Calculated properties

| Compound | System | Theory | Remark | s-projected atomic spin population (PAW sphere) [electrons] |
|---|---|---|---|---|
| InGaZnO$_4$ (amorphous, low density, 5.53 g/cm³) | H atom (neighbours Zn at 1.60 Å (which has 2 O), In at 2.01 Å (5 O); nearest O at 2.81 and 2.82 Å) at an O vacancy holding one H (charge 0; as H on metal; the missing O was bonded to 2 In, 1 Ga and 1 Zn; nearest metals Zn at 1.6 Å, In at 2.1 Å, In at 2.7 Å, Ga at 3.2 Å and Zn at 3.5 Å) | r2SCAN meta-GGA | a learned potential made the glass; this form is never the stable one in HSE06 | 0.052 |